With r²SCAN+D3(BJ), we obtain for Sb2Se2Te [R-3m] a ΔH_f of -0.20 eV atom⁻¹.

With PBEsol, we obtain for the (100) surface plane of Al4GaAs5 [Imm2] (film thickness 8.0 Å) a VBM depth below vacuum of 5.32 eV.

With LDA, we obtain for the (100) surface of rutile GeO2 [P42/mnm] (6.6 Å film) a specific surface energy of 1.40 J m⁻².

Calculations on an atomically thin sheet of gallium telluride with PBEsol yield an a of 4.051 Å and a height difference Δz between the highest and lowest atoms of 4.987 Å.

Calculations on V_{Si} (q = 0) (site 1 of 5) in W3GeSi5 [Cm] (27-atom host supercell, chemical potentials taken from the elemental phases) with PBE yield an E_f of 2.48 eV.

With PET-OMat-S (machine-learned potential), we obtain for the (001) surface plane of Zr2N [P4_2/mnm] (film thickness 4.9 Å) a specific surface energy of 2.05 J m⁻².

Calculations on the (111) surface plane of Cu3Au-type Pt3Ti (film thickness 9.0 Å) with LDA (remark: doubtful: it includes the strain energy of another functional's geometry) yield a specific surface energy of 2.18 J m⁻².

With PBE, we obtain for Ni2GeSi [Pmc21] (remark: without LO-TO splitting) a highest-frequency Γ mode without LO–TO splitting of 366 cm⁻¹.

With AM05, we obtain for TiHfN [Pmn2_1] a N(E) within ~0.2 eV of E_F of 0.448 states/eV per atom.

With GFN1-xTB (tight binding), we obtain for ZrSi4GeN8 [I-4] (remark: doubtful: the cell is unstable against strain in DFT) a Voigt–Reuss–Hill shear modulus of 51.55 GPa, a Young's modulus (Voigt–Reuss–Hill average) of 141.0 GPa, a polycrystalline Poisson's ratio ν (Hill average) of 0.368, a longitudinal wave speed c_L in a polycrystal of 7.752 km s⁻¹, a v_t (polycrystal) of 3.543 km s⁻¹ and a Debye temperature from elastic constants of 531.1 K.

Calculations on Ni3Pd2 [Immm] with PBEsol yield an average volume per atom of 12.3 Å3/atom.

With RPBE, we obtain for SrCdSnH2 [P3m1] a ΔH_f of -0.29 eV atom⁻¹.